Simulation summary

| formula | space group | system | functional | remark | result |
|---|---|---|---|---|---|
| Ni6PdCo5 | Cmmm | (010) surface, 15.7 Å thick film | hybrid DFT (HSE06) | doubtful | spin polarisation near the Fermi level 7.13 % |
| Ga4Eu | I4/mmm | neutral interstitial Ga, 25 atoms/cell | hybrid DFT (HSE06) | - | spin polarisation near the Fermi level 11.61 %; net spin moment of the cell 35.23 μB; largest spin moment on one atom 6.965 μB |
| Au6NiPd | I4/mmm | (100) surface, 4.0 Å thick film | HISS | doubtful | spin polarisation near the Fermi level 3.00 % |
| PdCo2Sc3 | P4/mmm | (110) surface, 6.7 Å thick film | r2SCAN+rVV10 | - | spin polarisation near the Fermi level -5.42 %; largest spin moment on one atom 1.438 μB |